Computed values

Q: What does DFT-PBEsol give for Ca2Ag (I4/mmm)?
A: The softest optical mode frequency at q = 0 (negative if unstable) is 113.1 1/cm, the phonon resistivity ρph perpendicular to c at T = 300 K is 12.45 μΩ cm, the phonon-induced electrical resistivity in the c direction at 300 K is 11.83 μΩ cm, the total EPC strength λ is 0.216 and the electron mean free path (EMFP) at 300 K is 12.56 nm.